Simulation summary

Cu3Al4 (space group C2/m), (100) surface, 13.1 Å film
functional: DFT-r2SCAN
calculated band gap: 0.00 eV